orthorhombic NiNdC₂ (space group No. 38) by r2SCAN → elastic stiffness C11 209 GPa, elastic stiffness C12 77.3 GPa, elastic stiffness C13 85.0 GPa, elastic stiffness C22 343 GPa, elastic stiffness C23 131 GPa, elastic stiffness C33 291 GPa
triclinic C₁₂H₁₆O₄ (space group No. 2) by r²SCAN+rVV10 → C 2p PDOS per atom integrated over occupied states 2.8, barycentre of the filled part of the C 2p band referenced to the valence band edge Ev -4.28 eV, H 1s PDOS per atom integrated over occupied states 0.7, barycentre of the filled part of the H 1s band referenced to the valence band edge Ev -4.57 eV, O 2p PDOS per atom integrated over occupied states 4.5, barycentre of the filled part of the O 2p band referenced to the valence band edge Ev -3.13 eV
orthorhombic Au₂SrF₈ (space group No. 58) by r2SCAN → nearest-neighbour bond length d(Au–F) 1.93 angstrom, nearest-neighbour bond length d(Sr–F) 2.44 angstrom
NaSn3SbTe5 (space group R3m), 119Sn Mössbauer spectrum by r²SCAN+rVV10 → mean isomer shift δ with respect to CaSnO₃ or SnO₂ 3.47 mm/s
trigonal Bi₂Au₂SrBa (space group No. 164) by r²SCAN+rVV10 → mean atomic volume 30.6 A^3/atom
monoclinic CrAg₂CaF₈ (space group No. 10) by r²SCAN+U → shear modulus 14.5 GPa, modulus of elasticity 37.6 GPa, Poisson's ratio 0.30, density 4.48 g/cm³, B 18.5 GPa, Ranganathan–Ostoja-Starzewski anisotropy index 7.4
monoclinic Ga₂AuPd (space group No. 12) by r2SCAN → DOS at EF with SOC 0.37 per eV per atom
trigonal Er₂O₂CN₂ (space group No. 164) by r2SCAN → effective mass of conduction electrons within the a–b plane 0.58 mₑ, electron mass parallel to the c-axis 1.2 mₑ
trigonal BaTiAs₂O₈ (space group No. 147) by HSE06 → calculated energy band gap 4.61 eV
hexagonal Al₆Pt₄La (space group No. 187) by r2SCAN → nearest-neighbour bond length d(Pt–Al) 2.53 angstrom, nearest-neighbour bond length d(La–Pt) 3.26 angstrom
triclinic Fe₇O₂F₁₄ (space group No. 2) by HSE06 → calculated smallest direct band-gap energy Eg,dir 1.45 eV
Nb6Mo5Zn (space group Immm) by r2SCAN → density of states at the Fermi level 0.60 per eV per atom
tetragonal Al₃Ni₂Mg (space group No. 123) by r2SCAN → imaginary dielectric function ε2 (interband only) at 0.5 eV 58, imaginary dielectric function ε2 (interband only) at 0.75 eV 32, imaginary dielectric function ε2 (interband only) at 1 eV 30, imaginary dielectric function ε2 (interband only) at 1.25 eV 26, imaginary dielectric function ε2 (interband only) at 1.5 eV 27, imaginary dielectric function ε2 (interband only) at 2 eV 15
hexagonal AgCaAs (space group No. 189) by r2SCAN → PDOS(EF) of calcium 3d orbitals per eV per atom of Ca 0.001, PDOS(EF) of silver 4d orbitals per eV per atom of Ag 0.001, PDOS(EF) of arsenic 4s orbitals per eV per atom of As 0.001, PDOS(EF) of arsenic 4p orbitals per eV per atom of As 0.005
monoclinic Cd₂CaTeO₆ (space group No. 14) by r²SCAN shifted to the HSE06 gap → n∞ 1.94, electronic contribution to the dielectric constant 3.78, refractive index at a wavelength of 589 nm 1.98, optical birefringence (λ → ∞) 0.023, double refraction for 589 nm light 0.022, Abbe number 33
Rh6PtGa (space group C2/m) by r2SCAN → elastic stiffness C11 409 GPa, elastic stiffness C12 208 GPa, elastic stiffness C13 164 GPa, elastic stiffness C22 374 GPa, elastic stiffness C23 199 GPa, elastic stiffness C33 422 GPa